First-principles data

Q: What does rev-vdW-DF2 on r2SCAN+rVV10 geometries give for one N2 molecule in amorphous ZrO2 (remark: not checked against measurements; a learned potential made the glass; for the intact gas, which may also react with the glass; in some cells one of the path's saddles is unconfirmed, so the barrier may be too low, or a lower path may be missing)?
A: The median activation energy of permeability for 5 model cells (peak of the lowest-barrier path across the glass, gas-phase reference) is 4.74 eV and the energy barrier for diffusion along the easiest path through the glass (highest point minus lowest-energy site, median of 5 supercells) is 3.54 eV.

Q: What does r2SCAN on r2SCAN+rVV10 geometries give for one CO molecule in a-SiO2 (1 OH per 6 Si, Si36O75H6 supercell) (remark: not checked against measurements; the glass is a bond-switching model; in some cells one of the path's saddles is unconfirmed, so the barrier may be too low, or what the saddle joins is unconfirmed, or the top is approximate, as no saddle converged)?
A: The median activation energy of permeability for 5 model cells (peak of the lowest-barrier path across the glass, gas-phase reference) is 0.86 eV and the energy barrier for diffusion along the easiest path through the glass (highest point minus lowest-energy site, median of 5 supercells) is 0.95 eV.

Q: What does r2SCAN on r2SCAN+rVV10 geometries give for one Ar atom in hydrogenated amorphous silicon carbide (a-SiC:H, 42 at.% H, Si40C44H60 cell) (in the limiting constriction of one cell, whose centre lies 0.98 Å from the nearest atom of the undistorted network, shortest contact 2.23 Å for Ar···H) (remark: not checked against measurements; the glass is a bond-switching model; the top is approximate, as no saddle converged)?
A: The percolation barrier for permeation through the glass, measured from the free gas is 2.78 eV and the bottleneck energy of the easiest diffusion path through the glass, relative to the most stable site is 2.50 eV.

Task: estimate the r2SCAN+rVV10 result for one HF molecule in organosilica glass (SiCOH) with Si:CH3 = 3:1 (model composition Si30C10O55H30) (in the limiting constriction of one cell, whose centre lies 1.54 Å from the nearest atom of the undistorted network, shortest contact 2.21 Å for H···O) (remark: not checked against measurements; the glass is a bond-switching model).
Answer: percolation barrier for permeation through the glass, measured from the free gas -0.08 eV, bottleneck energy of the easiest diffusion path through the glass, relative to the most stable site 0.43 eV and zero-point vibrational energy correction to the permeation barrier height 0.05 eV